1. Ag2MgTeSe4 in #10: r2SCAN meta-GGA volume 22.4 A^3/atom